Simulation summary

[B3LYP-D4/C-PCM] the first transition state in the aqueous cleavage of the Si-Ge bond of Si(GeH3)(OH)2-GeH3 (a cluster model of SiGe) by acid hydrolysis with H3O⁺, 3 further explicit waters, etchant at 1 mol/L, direct path with no adduct; at this point: Si-O forms, Si-Ge breaks and H transfer: internuclear distance of the scissile Si–Ge bond to the leaving group = 3.156 Å, imag. freq. (abs. value) = 84 cm^-1, bond-forming Si–O distance = 1.711 Å, angle between the forming bond and the leaving-group bond = 178 °
[B3LYP-D4/C-PCM] second reaction intermediate of Si-Ge bond breaking in the wet etching of SiGe by aqueous HF2⁻ (cluster model SiH(GeH3)2-GeH3), 3 further explicit waters, etchant at 1 mol/L, associative path; at this point: with the bond broken and a new group on the center: internuclear distance of the scissile Si–Ge bond to the leaving group = 4.207 Å, new Si–F bond length = 1.660 Å, bond angle between the newly attached and departing groups = 86 °
[B3LYP-D4/C-PCM] intermediate of the SiH2(GeH3)-GeH3 + HCl reaction (SiGe cluster model, Si–Ge cleavage, in water), 3 further explicit waters, etchant at 1 mol/L, its parts already together, direct path with no adduct; at this point: with the bond broken and a new group on the center: internuclear distance of the scissile Si–Ge bond to the leaving group = 3.773 Å, new Si–Cl bond length = 2.131 Å, bond angle between the newly attached and departing groups = 161 °
[B3LYP-D4/C-PCM] Si(GeH3)F2-GeH3(aq), before any attack on the bond shown by the dash: internuclear distance of the scissile Si–Ge bond to the leaving group = 2.396 Å
[B3LYP-D4/C-PCM] intermediate in the aqueous oxidation of the Si-Ge bond of SiH-Ge at a corner of a ten-atom cage cut from silicon and capped with H, as on a (111) face, with Si elsewhere (a cluster model of SiGe) by H2O2, 3 further explicit waters, etchant at 1 mol/L, multistep oxidation; at this point: adduct: internuclear distance of the scissile Si–Ge bond to the leaving group = 2.578 Å, new Si–O bond length = 1.934 Å, bond angle between the newly attached and departing groups = 174 °
[B3LYP-D4/C-PCM] second intermediate in the aqueous cleavage of the Si-Ge bond of SiH(GeH3)2-GeH3 (a cluster model of SiGe) by F⁻, 3 further explicit waters, etchant at 1 mol/L, associative path; at this point: with the bond broken and a new group on the center: internuclear distance of the scissile Si–Ge bond to the leaving group = 3.756 Å, new Si–F bond length = 1.675 Å, bond angle between the newly attached and departing groups = 172 °
[B3LYP-D4/C-PCM] first intermediate in the aqueous cleavage of the Si-Ge bond of SiH2(GeH3)-GeH3 (a cluster model of SiGe) by HF2⁻ with NH4⁺, 3 further explicit waters, etchant at 1 mol/L, its parts already together, associative path; at this point: adduct: internuclear distance of the scissile Si–Ge bond to the leaving group = 2.396 Å, new Si–F bond length = 1.858 Å, bond angle between the newly attached and departing groups = 91 °
[B3LYP-D4/C-PCM] second intermediate in the aqueous cleavage of the Si-Ge bond of Si(GeH3)(OH)2-GeH3 (a cluster model of SiGe) by water, 3 further explicit waters, in pure water, associative path; at this point: with the bond broken and a new group on the center: internuclear distance of the scissile Si–Ge bond to the leaving group = 4.183 Å
[B3LYP-D4/C-PCM] third transition state for Si–Ge bond cleavage in Si(GeH3)(OH)2-GeH3 (SiGe cluster model) by H3PO4 in water, 3 further explicit waters, etchant at 1 mol/L, associative path; at this point: H transfer: internuclear distance of the scissile Si–Ge bond to the leaving group = 4.243 Å, imag. freq. (abs. value) = 854 cm^-1
[B3LYP-D4/C-PCM] first transition state in the aqueous oxidation of the Si-Ge bond of Si(GeH3)F2-GeH3 (a cluster model of SiGe) by H2O2, 3 further explicit waters, etchant at 1 mol/L, multistep oxidation; at this point: Si-O forms and H transfer: internuclear distance of the scissile Si–Ge bond to the leaving group = 2.399 Å, imag. freq. (abs. value) = 428 cm^-1, bond-forming Si–O distance = 1.917 Å, angle between the forming bond and the leaving-group bond = 90 °
[B3LYP-D4/C-PCM] second intermediate in the aqueous cleavage of the Si-Ge bond of Si(OSiH3)(GeH3)2-GeH3 (a cluster model of SiGe under its native oxide) by OH⁻, 3 further explicit waters, etchant at 1 mol/L, associative path; at this point: with the bond broken and a new group on the center: internuclear distance of the scissile Si–Ge bond to the leaving group = 4.486 Å
[B3LYP-D4/C-PCM] first transition state in the aqueous oxidation of the Si-Ge bond of SiH2(OH)-Ge(SiH3)3 (a cluster model of SiGe) by peracetic acid, 3 further explicit waters, etchant at 1 mol/L, multistep oxidation; at this point: Si-O forms and H transfer: internuclear distance of the scissile Si–Ge bond to the leaving group = 2.423 Å, imag. freq. (abs. value) = 131 cm^-1, bond-forming Si–O distance = 2.089 Å, angle between the forming bond and the leaving-group bond = 90 °
[PBE0-D3(BJ)] gaseous Si(GeH3)Cl3: Si-Ge bond distance, center to ligand = 2.362 Å, Si-Cl bond distance, center to ligand = 2.044 Å, IAO charge on the central Si = 0.89 e, net Bader charge on the Si center = 2.18 e
[B3LYP-D4/C-PCM] first transition state (TS1) in the aqueous reaction of H2O with Si(OH)3-GeH3 (SiGe model cluster, Si-Ge bond cleavage), 3 further explicit waters, in pure water, associative path; at this point: Si-O forms: internuclear distance of the scissile Si–Ge bond to the leaving group = 2.384 Å, imag. freq. (abs. value) = 99 cm^-1, bond-forming Si–O distance = 2.270 Å, angle between the forming bond and the leaving-group bond = 80 °
[B3LYP-D4/C-PCM] the second transition state in the aqueous oxidation of the Si-Ge bond of SiH2(OH)-Ge(SiH3)3 (a cluster model of SiGe) by peracetic acid, 3 further explicit waters, etchant at 1 mol/L, multistep oxidation; at this point: Ge-O forms, Si-Ge breaks and O-O breaks: internuclear distance of the scissile Si–Ge bond to the leaving group = 2.485 Å, imag. freq. (abs. value) = 313 cm^-1
[B3LYP-D4/C-PCM] second saddle point along the reaction path for Si–Ge bond rupture by HF in water-solvated SiHF2-GeH3 (cluster model for SiGe), 3 further explicit waters, etchant at 1 mol/L, associative path; at this point: Si-Ge breaks: internuclear distance of the scissile Si–Ge bond to the leaving group = 3.031 Å, imag. freq. (abs. value) = 111 cm^-1
[B3LYP-D4/C-PCM] second transition state for cleavage of the Si–Ge bond in the SiGe cluster model Si(GeH3)(OH)2-GeH3 by H2F3⁻ in water, 3 further explicit waters, etchant at 1 mol/L, associative path; at this point: 2 H transfers: internuclear distance of the scissile Si–Ge bond to the leaving group = 2.402 Å, imag. freq. (abs. value) = 558 cm^-1
[B3LYP-D4/C-PCM] the first intermediate in the aqueous cleavage of the Si-Ge bond of Si(GeH3)(OH)2-GeH3 (a cluster model of SiGe) by NH3, 3 further explicit waters, etchant at 1 mol/L, associative path; at this point: adduct: internuclear distance of the scissile Si–Ge bond to the leaving group = 2.406 Å, new Si–N bond length = 2.196 Å, bond angle between the newly attached and departing groups = 87 °
[B3LYP-D4/C-PCM] third intermediate in the aqueous cleavage of the Si-Ge bond of Si(GeH3)2(OH)-GeH3 (a cluster model of SiGe) by HF2⁻, 3 further explicit waters, etchant at 1 mol/L, associative path; at this point: with the bond broken and a new group on the center: internuclear distance of the scissile Si–Ge bond to the leaving group = 4.521 Å, new Si–F bond length = 1.646 Å, bond angle between the newly attached and departing groups = 61 °
[B3LYP-D4/C-PCM] second intermediate in the aqueous cleavage of the Si-Ge bond of SiH(GeH3)2-GeH3 (a cluster model of SiGe) by water, 3 further explicit waters, in pure water, associative path; at this point: with the bond broken and a new group on the center: internuclear distance of the scissile Si–Ge bond to the leaving group = 4.253 Å, new Si–O bond length = 1.680 Å, bond angle between the newly attached and departing groups = 44 °
[B3LYP-D4/C-PCM] second transition state in the aqueous cleavage of the Si-Ge bond of Si(GeH3)(OH)2-GeH3 (a cluster model of SiGe) by two HF, 3 further explicit waters, etchant at 1 mol/L, its parts already together, associative path; at this point: Si-Ge breaks: internuclear distance of the scissile Si–Ge bond to the leaving group = 3.265 Å, imag. freq. (abs. value) = 52 cm^-1
[B3LYP-D4/C-PCM] second reaction intermediate of Si-Ge bond breaking in the wet etching of SiGe by aqueous HF2⁻ (cluster model Si(GeH3)3-GeH3), 3 further explicit waters, etchant at 1 mol/L, associative path; at this point: with the bond broken and a new group on the center: internuclear distance of the scissile Si–Ge bond to the leaving group = 3.828 Å, new Si–F bond length = 1.680 Å, bond angle between the newly attached and departing groups = 176 °
[B3LYP-D4/C-PCM] aqueous SiH2(OH)-GeH3, before any attack on the bond shown by the dash: internuclear distance of the scissile Si–Ge bond to the leaving group = 2.392 Å
[B3LYP-D4/C-PCM] second transition state for cleavage of the Si–Ge bond in the SiGe cluster model SiF3-GeH3 by HF2⁻ in water, 3 further explicit waters, etchant at 1 mol/L, associative path; at this point: Si-F forms and H transfer: internuclear distance of the scissile Si–Ge bond to the leaving group = 2.408 Å, imag. freq. (abs. value) = 151 cm^-1, bond-forming Si–F distance = 2.373 Å, angle between the forming bond and the leaving-group bond = 79 °